DFT results

DFT-PBE predicts that Nb1 O6 Pb2 Sn1 [Fm-3m] has a density of 8.505 g/cm³, a mean distance to the nearest neighbour of 2.207 Å, a lattice constant a of 8.262 Å and a mean distance from the Nb site to its 6 nearest neighbours of 2.016 Å.